Calculated properties

1. In5As4Sb (space group Cm): PET-MAD-S 1.6+D3(BJ) (machine-learned potential) formation enthalpy -0.32 eV atom⁻¹
2. LaIn3 (space group Pm-3m): PBEsol formation enthalpy -0.53 eV atom⁻¹ [lab value: formation enthalpy -49.94 kcal/mol (AuCu3 type, 298 K, DTA)]
3. LaYC2I2 (space group Cm), 2D sheet, layer count 1: PBE+D3(BJ) formation enthalpy -1.04 eV atom⁻¹
4. Bi4Te2Se (space group R-3m): PBEsol formation enthalpy -0.21 eV atom⁻¹
5. Cs2KRbS6 (space group Cm): PBEsol+D3 formation enthalpy -1.20 eV atom⁻¹
6. SnCSi10 (space group Cm): PET-MAD-S 1.6 (machine-learned potential) formation enthalpy 0.21 eV atom⁻¹
7. K4TaNb3S12 (space group R3m): PET-MAD-S 1.6 (machine-learned potential) formation enthalpy -1.23 eV atom⁻¹
8. orthorhombic zinc germanium dinitride: revPBE+D3(BJ) (remark: doubtful: it includes the strain energy of another functional's geometry) formation enthalpy -0.25 eV atom⁻¹
9. Sn3GeS4Se4 (space group P3m1): LDA (remark: doubtful: it includes the strain energy of another functional's geometry) formation enthalpy -0.35 eV atom⁻¹
10. ordered Hf0.25Zr0.75C (space group Pm-3m): SevenNet-0 (machine-learned potential) formation enthalpy -0.89 eV atom⁻¹
11. ordered NiGe0.5Si0.5 (space group Pmn21): LDA formation enthalpy -0.47 eV atom⁻¹
12. Na4HF3 (space group Pm-3m): PW91 formation enthalpy -2.11 eV atom⁻¹